LAK gives rocksalt CsI (+1.5% biaxial strain in the (001) plane) a lowest zone-center optical phonon frequency (negative if imaginary) of 62.86 1/cm.